Calculations on H_O in low-density a-InGaZnO₄ (5.53 g/cm³) (N = 3 sites, environment 2 In + 1 Ga, mean) with hybrid DFT (HSE06) (remark: a learned potential made the glass; not checked against measurements; the RPA puts such levels lower in energy; some of its traps are shallow in r2SCAN, and may ionise in a larger cell) yield a (+1/-1) defect level below the bottom of the conduction band of -0.46 eV and a (+1/-1) charge transition level below the conduction band minimum, after any downhill hop in each charge state of -0.68 eV.